DFT results

formula & space group & case & theory & remark & result \\
\hline
NH$_{2}$/NH-terminated amorphous Si$_{3}$N$_{4}$ (4.3 NH$_{2}$/nm², 4.3 NH/nm²) & - & Mo(CO)6 adsorbed on a full inhibitor layer of butyltrihydroxysilane (bound by Si(nBu)(OH)3 + NH2* → SiC4H11O3* + NH3; 3.4 per nm²), 1.16 nm² cell & transition-state theory on HSE06-D3(BJ)//r2SCAN+rVV10 & not checked against measurements; one patch of a glass that a learned potential made; the slab has a lower form; with estimated vibrations & Arrhenius E$_{a}$ for molecular desorption at 250 °C 0.42 eV; common logarithm of k$_{des}$ in s⁻¹ for the molecularly adsorbed species leaving intact at 150 °C 11.4; common logarithm of k$_{des}$ in s⁻¹ for the molecularly adsorbed species leaving intact at 250 °C 12.4; common logarithm of k$_{des}$ in s⁻¹ for the molecularly adsorbed species leaving intact at 350 °C 13.0 \\
surface reaction CH$_{3}$NC(CH$_{3}$)NCH_ads → CH$_{3}$NC(CH$_{3}$)NC_ads + H_ads on NiAl(110), Al/Ni termination & - & - & r2SCAN+rVV10//rev-vdW-DF2 & not checked against measurements & reaction energy at infinite separation of the adsorbed species 0.25 eV \\
gaseous PbBr & - & name: lead monobromide & B2GP-PLYP-D3(BJ)//ωB97X-D3(BJ) & not checked against measurements & vertical ionization potential 7.32 eV; adiabatic IE 7.27 eV; EA (vertical) 1.07 eV; adiabatic EA 1.24 eV; vertical electron detachment energy of the anion 1.29 eV \\
gaseous FeOBr2 & - & name: dibromooxoiron & ωB97M-V//ωB97X-D3(BJ) & - & O(2p) character of the attached electron's orbital at the anion's equilibrium geometry 86 %; Fe(3d) character of the attached electron's orbital at the anion's equilibrium geometry 7 %; Br(4p) character of the attached electron's orbital at the anion's equilibrium geometry 6 %; rms radius of the added electron's orbital at the anion equilibrium geometry 1.3 angstrom \\
amorphous-phase InGaZnO$_{4}$ & - & Zn atom (neighbours O at 1.90, 1.91 and 1.98 Å; H at 1.70 Å; nearest metal Ga at 2.94 Å; 1.7 Å from the defect) at an O vacancy holding one H (charge -1; as H on metal; the missing O was bonded to 1 In, 1 Ga and 1 Zn; nearest metals Zn at 2.0 Å, In at 2.1 Å, Ga at 2.2 Å, Ga at 2.6 Å and Ga at 2.9 Å) & LAK on r2SCAN geometries & such values missed their lab check; a learned potential made the glass; it may ionize in a larger cell; metals trap two of the electrons, and in HSE06 such forms are almost never as stable as charge +1; the sign means little, as η is near 1 & QCC C_Q for Zn-67 15.6 MHz; quadrupolar asymmetry parameter η$_{Q}$ 0.94 \\
layered hexagonal (held flat) GaN with Ca on 4.17% of the cation sites and Zr on 4.17% of the cation sites & - & stress-free, one quasi-random Ga44Ca2Zr2N48 cell & r2SCAN meta-GGA & not checked against measurements & a-axis length 3.352 angstrom; unit-cell parameter c 4.732 angstrom \\
Σ25 [001] symmetrical tilt boundary on the (430) plane in face-centred cubic copper & - & - & r2SCAN meta-GGA & not checked against measurements; may depend on the cell's size & work of separation of the interface 3.14 J/m² \\
Co lattice-matched in-plane to an V(100) substrate & - & - & DFT (PBEsol) & the same calculation in r2SCAN+rVV10 missed its lab check on wetting & incremental formation energy per atom of layer 1 vs. unstrained bulk metal (negative values indicate wetting) -0.31 eV; energy per atom to add ML 2, referenced to strain-free bulk metal 0.33 eV; energy per atom to add ML 3, referenced to strain-free bulk metal 0.07 eV; excess surface energy of the monolayer-covered substrate over the bare substrate, bulk-metal reference -0.57 J/m²; −E$_{ads}$ per atom for the first monolayer, relative to free atoms (positive = bound) 6.13 eV; burial energy per atom of the first monolayer, below the substrate's top layer 0.32 eV \\
gas-phase dissociation Rh(Me-amd)(C2H4)2 → Rh(C2H4)2 + Me-amd & - & Me-amd: N,N'-dimethylacetamidinato & B2GP-PLYP-D3(BJ)//ωB97X-D3(BJ) & not checked against measurements & bond dissociation energy at 0 K 3.60 eV \\
reaction Rh(cod)(Cp)* → Rh(Cp)* + cod* on Rh(211) & - & cod: 1,5-cyclooctadiene & rev-vdW-DF2 & DFT didn't follow the whole path & Rh–C distance in the transition state, breaking bond 2.20 angstrom; rigid-slab imaginary frequency at the first-order saddle point, given as a positive number 46 cm⁻¹; total net Bader charge of the adsorbed species in the TS geometry -0.19 e; zero-point energy correction to the forward activation energy -0.04 eV \\
an O vacancy with added 2 H near the interface of amorphous Al2O3 on amorphous InGaZnO4 & - & 5.1 Å into the amorphous Al2O3 from interface 2 & HISS & one site in one model; shallow levels aren't counted; the passivant doesn't stay bonded at the defect; includes a wider rearrangement of the stack & stable charge state q at E$_{F}$ = E$_{V}$ (amorphous InGaZnO$_{4}$) 4 e; thermodynamically stable charge state for E$_{F}$ at the a-InGaZnO$_{4}$ CBM 2 e \\
dissociative attachment process e + SnOCl → Cl⁻ + SnO in the gas phase & - & - & CCSD(T)//ωB97X-D3(BJ) & not checked against measurements & thermodynamic threshold (T = 0 K) -1.86 eV \\
amorphous SiO$_{2}$ bearing 4.1 fluorine atoms per square nanometer & - & reaction BuSH → SBu* + H* (by S-H scission, opening one of the surface's Si-O bonds; BuSH = butanethiol), 1.45 nm² cell, gas at 10 Pa & transition-state theory on rev-vdW-DF2//r2SCAN+rVV10 & this method missed its lab check on sticking probabilities; an unconfirmed saddle; one patch of a glass that a learned potential made; the product can fall back, so it assumes a further step that takes 1 s; the slab has a lower form; with estimated vibrations & lg(r$_{net}$ / s⁻¹) per site, competing pathways excluded, T = 150 °C -13.3; lg(r$_{net}$ / s⁻¹) per site, competing pathways excluded, T = 250 °C -12.7; lg(r$_{net}$ / s⁻¹) per site, competing pathways excluded, T = 350 °C -12.8; lg(r$_{net}$ / s⁻¹) per site, competing pathways excluded, T = 450 °C -12.8 \\
solid Si2H6S (SMILES [SiH3]S[SiH3]) & - & molecular crystal, space group Pbcn, 8 formula units per primitive cell & PBE0-D4//rev-vdW-DF2 & the same calculation in rev-vdW-DF2 missed its lab check on differences between like compounds & static sublimation energy without vibrational contributions 57.6 kJ/mol; Δ$_{sub}$H at 298 K 52.0 kJ/mol; D4 dispersion contribution to the static sublimation energy 55.6 kJ/mol \\
slab model of the orthorhombic Pca21 Hf$_{0.5}$Zr$_{0.5}$O$_{2}$ (111) surface (free-standing, 5 cation layers) & - & polar axis c, Hf and Zr in alternate planes, with 4 HF taken up on each face per 45 Å² cell & PBEsol on r2SCAN+rVV10 geometries & not checked against measurements & polymorph energy of the bulk from which the slab was cut, measured from the monoclinic (P21/c) bulk 55.2 meV per cation \\
monoclinic HfO2 & P21/c & interstitial B, charge -2, spin 1/2, about C1 symmetry, nucleus: O with 1 B at 1.48 Å and 3 Hf at 2.08 to 2.24 Å, 1.48 Å from the atom with the most spin & HSE06 hybrid DFT & this charge is never the stable one & ¹⁷O isotropic hyperfine coupling constant -11.2 MHz; anisotropic part b of the ¹⁷O hyperfine interaction (A∥ = a$_{iso}$ + 2b) -13.6 MHz; ¹⁷O C$_{Q}$ -1.83 MHz; electric field gradient asymmetry parameter 0.22; Voronoi spin population of the atom 0.085 electrons; PAW-sphere s spin population of the atom 0.002 electrons \\
CCO* → C2* + O* on Mo(111) & - & - & r2SCAN+rVV10//rev-vdW-DF2 & not checked against measurements & reaction energy at infinite separation of the adsorbed species -1.18 eV \\
the aqueous cleavage of the Ge-Si bond of Ge(SiH3)F2-SiH3 (a cluster model of SiGe) by HF & - & 3 further explicit waters, etchant at 1 mol/L, direct path with no adduct & r2SCAN-D4/SMD//B3LYP-D4 & this method missed its lab check; ωB97M-V's barriers for Ge and SiGe are far above those from measured etch rates & ΔG‡ at 25 °C (maximum rise in G from the reactants or any prior minimum) 151.1 kJ/mol; decadic logarithm of the Eyring–Polanyi rate per bond in s⁻¹ at 25 °C with etchant at 1 mol dm⁻³ -13.7 \\
(-111)-oriented monoclinic ZrO$_{2}$ after surface hydroxylation (4.5 × 10¹⁴ OH/cm² in bridging sites) & - & O atom (in C2F3O2; bonded to C, and to Zr of the surface; one of 2 alike) of the adsorbed product of the step OH* + CF3COOH → O2CCF3* + H2O, coverage 0.75 per nm² & PBEsol ΔSCF on r2SCAN+rVV10 geometries & its lab check passed, but had no case like this; the product may have lower forms & binding energy E$_{b}$ of the oxygen 1s level with respect to the vacuum level of the surface without adsorbates (calibrated to one measured line) 537.12 eV; E$_{B}$(O 1s) − E$_{B}$(substrate O 1s) 2.29 eV \\
Si & - & defect pair of a Co interstitial and a substitutional C dopant, charge 0, spin 1/2, about C2v symmetry, nucleus: Si with 4 Si at 2.35 to 2.36 Å, 4.56 Å from the atom with the most spin, mean of 4 alike & DD-PBE0 on HSE06 geometries & the isotropic part lacks core polarization & ²⁹Si isotropic hyperfine coupling constant -11.8 MHz; silicon-29 dipolar hyperfine coupling constant (A∥ − A$_{iso}$)/2 -1.56 MHz \\
reaction Ru(EtCp)2(g) + 1/2 [Al(N(CH3)2)3]2(g) → RuAl(s) + 47/20 cyclo[C(CHCH3)CHCHCHCH](g) + 11/20 CH3NCH2(g) + 49/20 HCN(g) + 6 H2(g) & - & - & optB88-vdW//rev-vdW-DF2 & this method missed its lab check, putting depositions too far uphill & electronic reaction energy ΔE$_{r}$ 9.55 eV; reaction Gibbs energy at 200 °C with all gaseous species at partial pressures of 1 bar 0.99 eV; reaction Gibbs energy at 300 °C with all gaseous species at partial pressures of 1 bar -0.46 eV; reaction Gibbs energy at 400 °C with all gaseous species at partial pressures of 1 bar -1.92 eV \\
ScAl$_{7}$N$_{8}$ & Cm & substitutional Co on the Al site, an ordered alloy, on the 2a site with 4 N neighbours at a mean 1.91 Å & DD-RSH-CAM & this method missed its lab check on levels & E$_{ZPL}$ (electron capture, initial charge 0) 3.63 eV; Franck–Condon shift for electron capture at charge 0 0.79 eV; average vibrational quantum for electron capture by a centre of charge 0 85 meV; lower bound on the HR factor for electron capture at charge 0 9.4; classical energy barrier to non-radiative electron capture by the defect in charge state 0 2.52 eV; emission maximum assuming radiative electron capture by a center of charge 0 2.83 eV \\
the reaction CCN* → C2* + N* on Si-terminated IrSi(011) (axes b < a < c) & - & - & harmonic transition-state theory on optB88-vdW//rev-vdW-DF2 & the same calculation in rev-vdW-DF2 missed its lab check on barriers; a much lower path may exist & log10(k$_{f}$/s⁻¹) at 200 °C -15.6; log10(k$_{f}$/s⁻¹) at 300 °C -10.7; log10(k$_{f}$/s⁻¹) at 400 °C -7.1; log10 of the reverse rate constant in s⁻¹ at 300 °C, per site at unit coverages 0.6 \\
gas-phase dissociative electron attachment e⁻ + tBuNHNH2 → CH3C(CH2)(CH3)NHNH2⁻ + H & - & parent molecule: tert-butylhydrazine & r2SCAN-D4//ωB97X-D3(BJ) & not checked against measurements & thermodynamic threshold (T = 0 K) 3.61 eV \\